Simulation summary

crystal, space group, system, functional, remark, formation energy [eV]
GaIn5Te2Se4, #156, "neutral selenium on the tellurium site (Se(Te)) (site 2 of 2), 36-atom supercell, referenced to the pure elements", PET-OMat-S+D3(BJ) (machine-learned potential), -, -0.57
SnSb2S2Te2, #166, "neutral tin on the tellurium site (Sn(Te)), 28-atom supercell, referenced to the pure elements", r2SCAN, -, -0.98
Hf2CS, #166, "neutral hafnium on the sulfur site (Hf(S)), 28-atom supercell, referenced to the pure elements", LDA, doubtful: it includes the strain energy of another functional's geometry, 7.77
ordered In0.5Ga0.25Al0.25Sb, #25, "neutral missing indium atom (V(In)), 32-atom supercell, referenced to the pure elements", PET-OMat-S (machine-learned potential), -, 2.04
ordered ZrSi0.5Ge0.5O4, #5, "neutral germanium on the zirconium site (Ge(Zr)) (site 2 of 2), 24-atom supercell, referenced to the pure elements", PBE, doubtful: it includes the strain energy of another functional's geometry, 7.41
PbSi5C6, #6, "neutral silicon on the carbon site (Si(C)) (site 3 of 6), 24-atom supercell, referenced to the pure elements", PBE+D3(BJ), doubtful: it includes the strain energy of another functional's geometry, 3.86
rutile (titania), -, "neutral missing titanium atom (V(Ti)), O-rich environment, 24 atoms per supercell", SevenNet-l3i5 (machine-learned potential), -, 5.26
ordered SnSSe0.5Te0.5, #156, "neutral selenium on the sulfur site (Se(S)) (site 1 of 4), 36-atom supercell, referenced to the pure elements", optB88-vdW, -, 0.22